Q: What does PBEsol on rescaled r2SCAN geometries give for the V_N–Cl complex in Ti₂CN [I4₁/amd] (Cl environment Ti_6C_8N_4) (remark: not checked against measurements; the lowest interstitial has a host atom off its site, which may take a high barrier to reach; in the undisturbed crystal it would dissolve less, bind to vacancies much more strongly and perhaps move faster; the small cell strains the interstitial, raising its energy)?
A: The binding energy of interstitial Cl to the vacancy (positive if they attract, without zero-point energy) is 5.47 eV and the binding energy of interstitial Cl to the vacancy (positive if they attract, with zero-point energy from r2SCAN) is 5.47 eV.

Task: estimate the r2SCAN result for Cl trapped at a vacancy of Si in CoSi [P213] (Cl next to 7 Co and 3 Si) (remark: not checked against measurements; the small cell strains the interstitial, raising its energy).
Answer: binding energy of interstitial Cl to the vacancy (positive if they attract, without zero-point energy) 6.90 eV and binding energy of interstitial Cl to the vacancy (positive if they attract, with zero-point energy) 6.93 eV

Q: What does r2SCAN+rVV10 on rescaled r2SCAN geometries give for Cl trapped at a vacancy of Si in TaSi2 [P6222] (Cl next to 5 Ta and 7 Si) (remark: not checked against measurements)?
A: The binding energy of interstitial Cl to the vacancy (positive if they attract, without zero-point energy) is 5.88 eV and the binding energy of interstitial Cl to the vacancy (positive if they attract, with zero-point energy from r2SCAN) is 5.89 eV.